DFT results

At the MACE-MPA-0 (machine-learned potential) level, CsSbP2O8 (space group P-3) (+1.6% uniaxial strain along [0001]) shows an E_strain of 0.574 meV/atom and a uniaxial stress (tension positive) of 0.713 GPa.
According to GGA-PBEsol, ClCsI2Sn (space group Pmmm) (+1% biaxial strain in the (001) plane, other dimensions held) has an E_strain of 0.936 meV/atom and an average of the two in-plane principal stresses (tension taken as positive) of 0.456 GPa.
At the rigid-ion Morse (force field) level, A-Gd2O3 (-3% uniaxial strain along [11-20], other dimensions held) shows an E_strain of 7.266 meV/atom and a uniaxial stress (tension positive) of -5.370 GPa.
According to MACE-MPA-0+D3(BJ) (machine-learned potential), Mo2Se3Te (space group Imm2) (+1.5% biaxial strain in the (010) plane) has an E_strain of 4.952 meV/atom and an average of the two in-plane principal stresses (tension taken as positive) of 2.366 GPa.
According to EAM (force field), hcp Ag (space group P63/mmc) (-3% biaxial strain in the (0001) plane, other dimensions held) has an E_strain of 26.83 meV/atom and an average of the two in-plane principal stresses (tension taken as positive) of -9.050 GPa.
At the GGA-PBE level, Ga6N5P (space group Cm) (+1% biaxial strain in the (001) plane) shows an E_strain of 2.167 meV/atom and an average of the two in-plane principal stresses (tension taken as positive) of 2.695 GPa.
At the PET-OMat-S (machine-learned potential) level, RuCoNiSi6 (space group Imm2) (-1% biaxial strain in the (001) plane) shows an E_strain of 1.996 meV/atom and an average of the two in-plane principal stresses (tension taken as positive) of -2.305 GPa.
According to PBE+D4, BInP2 (space group P-4m2) (+3% biaxial strain in the (001) plane, other dimensions held) has an E_strain of 19.26 meV/atom and an average of the two in-plane principal stresses (tension taken as positive) of 5.549 GPa.
At the PET-MAD-S 1.6+D3(BJ) (machine-learned potential) level, 1T-HfS2 (space group P-3m1) (+3.38% shear strain between [1-100] and [0001]) shows an E_strain of 0.570 meV/atom and a shear stress component of 0.228 GPa.
According to PET-MAD-S 1.6 (machine-learned potential), PtSn4 (space group Ccce) (-3.6% biaxial strain in the (001) plane, other dimensions held) has an E_strain of 29.68 meV/atom and an average of the two in-plane principal stresses (tension taken as positive) of -6.162 GPa.
According to DFT-LDA, Al2AsP (space group P3m1) (-1% biaxial strain in the (0001) plane) has an E_strain of 2.407 meV/atom and an average of the two in-plane principal stresses (tension taken as positive) of -1.851 GPa.
At the PET-MAD-S 1.6 (machine-learned potential) level, GeSiW (space group I4mm) (+3% biaxial strain in the (001) plane, other dimensions held) shows an E_strain of 33.58 meV/atom and an average of the two in-plane principal stresses (tension taken as positive) of 11.81 GPa.
At the optB88-vdW level, m-LaNbO4 (-1.5% biaxial strain in the (001) plane) shows an E_strain of 2.136 meV/atom and an average of the two in-plane principal stresses (tension taken as positive) of -1.765 GPa.
At the GGA-PBEsol level, LaNaO6Ti2 (space group I-42m) (+2.4% biaxial strain in the (100) plane, other dimensions held) shows an E_strain of 17.27 meV/atom and an average of the two in-plane principal stresses (tension taken as positive) of 9.609 GPa.
According to GFN1-xTB (tight binding), Ga3AlP3As (space group Cm) (+1.6% biaxial strain in the (001) plane) has an E_strain of 3.424 meV/atom and an average of the two in-plane principal stresses (tension taken as positive) of 1.504 GPa.
At the SevenNet-l3i5 (machine-learned potential) level, NbP2Ta (space group Pc) (+1.5% biaxial strain in the (001) plane) shows an E_strain of 8.268 meV/atom and an average of the two in-plane principal stresses (tension taken as positive) of 5.462 GPa.
According to CHGNet 0.3.0+D3(BJ) (machine-learned potential), a sheet of MoTe2 (+1.6% uniaxial strain in its plane, at right angles to a shortest lattice vector) has an E_strain of 1.553 meV/atom and a uniaxial stress (tension positive) of 0.855 N/m.
According to GGA-PBE, Zn2SSe (space group P3m1) (+2% uniaxial strain along [11-20], other dimensions held) has an E_strain of 2.557 meV/atom and a uniaxial stress (tension positive) of 1.992 GPa.
According to HSE06 hybrid DFT, CaB6 (space group Pm-3m) (+2.4% biaxial strain in the (110) plane) (remark: doubtful: it includes the strain energy of another functional's geometry) has an E_strain of 11.36 meV/atom.
At the GGA-PBE level, BrMg2P (space group R3m) (-2% biaxial strain in the (11-20) plane) shows an E_strain of 2.635 meV/atom and an average of the two in-plane principal stresses (tension taken as positive) of -0.744 GPa.
At the SevenNet-l3i5 (machine-learned potential) level, Heusler AgAuZn2 (+2.4% biaxial strain in the (001) plane, other dimensions held) shows an E_strain of 11.26 meV/atom and an average of the two in-plane principal stresses (tension taken as positive) of 4.357 GPa.
According to GGA-PBEsol, ferroelectric LiO3Ta (space group R3c) (+2% uniaxial strain along [11-20]) has an E_strain of 2.410 meV/atom and a uniaxial stress (tension positive) of 4.046 GPa.
According to PET-OMat-S (machine-learned potential), NbW2Mo (space group Pmmm) (-1.5% biaxial strain in the (001) plane) has an E_strain of 9.583 meV/atom and an average of the two in-plane principal stresses (tension taken as positive) of -6.376 GPa.
At the EAM (force field) level, Co2Cu3Ni3 (space group P4mm) (+2% biaxial strain in the (110) plane) shows an E_strain of 4.002 meV/atom and an average of the two in-plane principal stresses (tension taken as positive) of 2.640 GPa.
At the DFT-LDA level, monoclinic CNa2O3 (+2.4% biaxial strain in the (001) plane, other dimensions held) shows an E_strain of 6.387 meV/atom and an average of the two in-plane principal stresses (tension taken as positive) of 3.775 GPa.
According to optB88-vdW, PtCd2Zn (space group P4/mmm) (+2% uniaxial strain along [001]) (remark: doubtful) has an E_strain of 1.874 meV/atom.
At the PET-OMAD-S+D3(BJ) (machine-learned potential) level, TaAs2 (space group C2/m) (-0.8% biaxial strain in the (010) plane) shows an E_strain of 2.130 meV/atom and an average of the two in-plane principal stresses (tension taken as positive) of -2.514 GPa.
According to GFN1-xTB (tight binding), S7SeW4 (space group Cm) (-1.6% biaxial strain in the (100) plane) has an E_strain of 6.619 meV/atom and an average of the two in-plane principal stresses (tension taken as positive) of -3.967 GPa.
According to SevenNet-0 (machine-learned potential), O8Ti2VW (space group Pmmm) (-0.5% uniaxial strain along [100]) (remark: doubtful: it relaxed to a cell whose proportions differ from the given one's by over 8%) has an E_strain of 0.175 meV/atom and a uniaxial stress (tension positive) of -1.028 GPa.
At the EAM (force field) level, L11 PdPt (space group R-3m) (-1% biaxial strain in the (0001) plane) shows an E_strain of 3.517 meV/atom and an average of the two in-plane principal stresses (tension taken as positive) of -3.878 GPa.
At the DFT-LDA level, LuO3Sc (space group P3m1) (+2.4% biaxial strain in the (0001) plane) shows an E_strain of 12.35 meV/atom and an average of the two in-plane principal stresses (tension taken as positive) of 7.104 GPa.
At the GGA-PBEsol level, AgBa2Sb (space group Fm-3m) (-1.5% biaxial strain in the (001) plane) shows an E_strain of 3.234 meV/atom and an average of the two in-plane principal stresses (tension taken as positive) of -0.995 GPa.